Simulation summary

Calculations on a vacant Sm site (Va(Sm)) in SmOF (samarium oxyfluoride) [#166] with r2SCAN with HSE06 band edges (remark: 4f levels left out) yield a transition level above valence band (+2/+1) of 1.02 eV, a transition level below conduction band (+2/+1) of 5.22 eV, a transition level above valence band (+1/0) of 1.66 eV, a transition level below conduction band (+1/0) of 4.58 eV, a transition level above valence band (-2/-3) of 1.95 eV and a transition level below conduction band (-2/-3) of 4.29 eV.